Compound, Space group, Case, Theory, Remark, Result
rhombohedral Ba2AuP, R-3m, -, HSEsol+SOC, -, calculated smallest valence-to-conduction band gap at the same k-point 1.101 eV; hole conductivity effective mass (directional harmonic mean) 1.035 m0
triclinic Ga5Al3PAs7, P1, "Bi dopant on an As site (BiAs) (site 6 of 7), 1 in 14", PET-MAD-S 1.6 (machine-learned potential), -, ΔE_sub 1.65 eV
orthorhombic Sr6AgMg, Fmmm, -, PBEsol, doubtful: it relaxed to a cell whose proportions differ from the given one's by over 8%, volume per atom 41.6 Å3/atom
tetragonal Ta2Nb5Pd, I4/mmm, -, r2SCAN, -, lattice parameter a 6.549 Å; length of lattice vector c 6.528 Å
triclinic ordered Zr0.75Ti0.25N, P-1, "P dopant on a N site (PN) (next to 1 Ti and 5 Zr), 1 in 16", PBEsol, -, ΔE_sub 3.45 eV
NbCo4Al, F-43m, "Ge substituting for Al, 1 in 4", PBEsol+DMFT, -, largest long-lived d-shell local moment in the paramagnetic state 0.307 Bohr magnetons; max. instantaneous d moment 1.751 Bohr magnetons
tetragonal MgAg2I4, I-42m, -, PET-MAD-S 1.6 (machine-learned potential), -, bulk modulus 13 GPa
Y2CI2, P-3m1, "sheet, 2 layers", r²SCAN+rVV10, -, IP 5.33 eV
AgSn2Sb, R-3m, "(11-20) surface, 8.4 Å film", r²SCAN+SOC, doubtful: it includes the strain energy of another functional's geometry, γ_surf 0.44 J m-2
CaTi2O4, Cmcm, "Cd substituting for Ti, 1 in 12", PBEsol, -, DOS within ~0.4 eV of E_F 0.406 states/eV per atom
monoclinic Cd6S5Te, C2, "(100) surface, 18.9 Å film", PBEsol, -, IP 5.69 eV
orthorhombic Mg4Zn4SeTe7, Pmm2, -, B3LYP, -, Hill shear modulus 18.83 GPa; isotropic Young's modulus in the Voigt–Reuss–Hill (VRH) scheme 48.65 GPa; highest Γ-point phonon frequency of the simulation cell 295.1 cm^-1; Poisson's ratio from the Hill-averaged bulk and shear moduli 0.292; isotropic aggregate V_P 3.830 km s⁻¹; v_t (polycrystal) 2.077 km s⁻¹